MnS10Ti5 in P-3m1, No. 164
functional: r2SCAN+rVV10
principal EFG component Vzz at the Mn site: -2.65 ×10²¹ V/m²
η of the EFG at Mn: 0.00
absolute value of eQV_zz/h at the manganese nucleus: 21.1 MHz
position of the highest-frequency peak in the manganese NQR spectrum: 6.34 MHz

AsMnO6Sr2 in I4/m, No. 87
functional: r2SCAN+U
band gap pressure coefficient: -46.0 meV/GPa
computed band gap volume deformation potential: 7.03 eV
d(log moment)/d(log volume): 0.18
bulk modulus of elasticity: 153 GPa

Br4CsGeK in I4mm, No. 107
functional: r2SCAN+rVV10
principal EFG component Vzz at the Cs site: -0.54 ×10²¹ V/m²
η of the EFG at Cs: 0.00
absolute value of eQV_zz/h at the cesium nucleus: 0.045 MHz
position of the highest-frequency peak in the cesium NQR spectrum: 0.010 MHz
principal EFG component Vzz at the K site: -0.95 ×10²¹ V/m²
η of the EFG at K: 0.00

F6Hg2Mg2O in Fd-3m, No. 227
functional: r²SCAN
average electron effective mass: 0.42 m0

CuInZr in P63mc, No. 186
functional: r²SCAN
G: 64.6 GPa
modulus of elasticity: 162 GPa
Poisson ratio: 0.25
crystallographic density Dx: 7.85 g/cc
bulk modulus of elasticity: 107 GPa
universal anisotropy index A^U: 0.21

Sr2Pd6Ge in Fm-3m
functional: r²SCAN
avg. Bader vol. (Sr): 16.7 Å^3
avg. Bader vol. (Pd): 20.7 Å^3
avg. Bader vol. (Ge): 14.3 Å^3

MgO6PtSr2 in R-3, No. 148
functional: r²SCAN
4d-projected local density of states at the Fermi level per eV per strontium atom: 0.061
5d-projected local density of states at the Fermi level per eV per platinum atom: 1.07
2p-projected local density of states at the Fermi level per eV per oxygen atom: 0.33

Eu2I6Pb in R-3m, No. 166
functional: r2SCAN+rVV10
nearest-neighbour bond length d(Eu–I): 3.23 Å
nearest-neighbour bond length d(Pb–I): 3.24 Å

Ba2F2SnTe2 in P-4m2, No. 115
functional: r2SCAN+rVV10
energy spacing of the two uppermost valence bands: 0.89 eV

BaIrNiSi2 in I-4m2, No. 119
functional: r²SCAN
worst-axis ρ0λ: 59.8 ×10⁻¹⁶ Ω m²

Na3Np3S8Zr in R-3m, No. 166
functional: r²SCAN
spin splitting between the valence band edges: 2.08 eV
CBM offset between the two spin channels: 0.38 eV

Mn2Si in Pnma
functional: r²SCAN
3d-projected local density of states at the Fermi level per eV per manganese atom: 0.55
3p-projected local density of states at the Fermi level per eV per silicon atom: 0.10